Simulation summary

compound & system & functional & remark & result \\
\hline
oxygen interstitial (O_i) in a-In-Ga-Zn-O with In:Ga:Zn = 10:1:1 & at a site where it rests at charge 0 as a peroxide ion, with O bonded to In at 2.18 Å, In at 2.26 Å, and O bonded to In at 2.16 Å, In at 2.22 Å & HSE06 (relaxed in HSE06) & a learned potential made the glass; not checked against measurements, and a related check on crystals missed; one site in one model & Ec − ε(0/1-) 0.20 eV; Ec − ε(1-/2-) 0.85 eV; ε(0/2-) − Ev 1.62 eV; acceptor ionization energy (0/1-) 1.95 eV; ε(1-/2-) − Ev 1.29 eV \\
vacant O site in low-density amorphous InGaZnO4 (mass density 5.53 g/cm³) & 168-atom sample no. 1 & DD-PBE0 & a learned potential made the glass; not checked against measurements & energy separation EC − ET for the +2/0 transition between the lowest-energy sites of the two charge states 0.38 eV \\
F-for-O substitution in amorphous In-Ga oxide with 1 In to every 5 Ga & at an O site originally bonded to Ga at 1.83 Å, Ga at 1.95 Å, Ga at 1.95 Å & r²SCAN & a learned potential made the glass; not checked against measurements; one site in one model; in a larger cell the conduction band may take its electrons & Ec − ε(1+/1-) -0.72 eV \\
Pb on B's site in free-standing monolayer h-BN & - & HSE & the conduction band edge is a weakly bound state; a charge is only barely stable; such values missed their lab check & donor ionization energy (1+/0) 5.66 eV \\
oxygen interstitial (O_i) in amorphous In-Ga oxide with In:Ga = 1:1 & at a site where it rests at charge 0 as a peroxide ion, with O bonded to Ga at 1.93 Å, and O bonded to Ga at 1.87 Å, Ga at 1.91 Å & r²SCAN & a learned potential made the glass; not checked against measurements, and a related check on crystals missed; the RPA puts such levels lower in energy; one site in one model & Ec − ε(0/2-) 0.90 eV \\
two H at a single O vacancy site in amorphous In Ga Zn oxide with In, Ga and Zn in the atomic ratio 4:1:1 & mean over sites & HSE06 (relaxed in HSE06) & a learned potential made the glass; not checked against measurements; the RPA puts such levels lower in energy & Ec − ε(2+/0) -0.87 eV; CTL (+2/0) depth from the CBM, including any downhill hop at each charge -0.83 eV \\
Cl_O defect in a-In-Ga-Zn-O with a cation ratio of In:Ga:Zn = 3:1:1 & at an O site originally bonded to Zn at 1.96 Å, Zn at 2.06 Å, In at 2.08 Å, Zn at 2.14 Å & HISS & a learned potential made the glass; not checked against measurements; one site in one model; the ion has left its site, so it's more like an interstitial near a neutral vacancy & Ec − ε(1+/1-) -0.67 eV \\